- film of zinc telluride (110) on calcium oxide (100), lattice match 2: r2SCAN+rVV10 with HSE06 band edges valence-band offset (ZnTe minus CaO) 1.04 eV, conduction-band offset (ZnTe minus CaO) -2.24 eV